Computed values

Formula & Symmetry & System & Theory & Theoretical width of the largest electronic gap close to E$_{F}$ [eV] & Total spin magnetic moment of the cell [Bohr magnetons] & Maximum spin magnetic moment on a single atom [Bohr magnetons] \\
\hline
ordered BaSe$_{0.5}$Te$_{0.5}$ & P4/mmm, no. 123 & V$_{Ba}^{0}$ (next to 4 Se and 2 Te), 32 atoms per supercell & HSE06 & 2.221 & 2 & 0.262 \\